reidite (ZrSiO4) (I41/a) | PBEsol | enthalpy of formation: -3.15 eV per atom; vs experiment: ZrSiO4 (phase not stated): formation enthalpy = -2033.4 kJ/mol, or -3.5125 eV/atom (298 K)
BeBr$_2$ (Ibam) | r²SCAN+D3(BJ) | enthalpy of formation: -1.32 eV per atom; vs experiment: formation enthalpy = -88.4 kcal/mol (298 K)